Formula	Symmetry	Case	Functional	Remark	Result
monoclinic HfO2	P21/c	As on O's site, on the O site with 4 Hf neighbours at a mean 2.20 Å, net spin 1 μB at charge +4 and 0 μB at charge +3	HISS	it has rearranged away from the named sites; one charge is never the lowest (negative U); an unsure charge correction; such values missed their lab check	PL FWHM (0 K, electron capture, initial charge +4) 0.50 eV
4H-SiC	-	beryllium-for-carbon substitution (Be_C), at the k site of C, total magnetic moment 1 μ_B for q = -1 and 0 μ_B for q = -2	DD-r²SCAN	the same atoms are lower as another defect; such values missed their lab check	PL FWHM (0 K, electron capture, initial charge -1) 0.39 eV; spectral width of the emission at T = 0 K (h⁺ capture, initial q = -2) 0.40 eV
β-Si3N4	-	palladium-for-silicon substitution (Pd_Si), μ_tot(q = +1) = 1 μB, μ_tot(q = 0) = 2 μB	DD-r²SCAN	the spin is unsure; such values missed their lab check	PL FWHM (0 K, electron capture, initial charge +1) 0.46 eV